Calculated properties

- AlMeCl2 adsorbed on Ir(111), with a quarter layer of O in fcc hollows (2×2), coverage 0.98 per nm², intact: r2SCAN+rVV10 (remark: at best metastable, as a reacted form is lower in r2SCAN+rVV10) surface deformation energy 0.29 eV, deformation energy of the adsorbate 0.75 eV, adsorbate-surface interaction energy E_int at the adsorbed geometry -3.27 eV, nonlocal dispersion component of E_ads -0.51 eV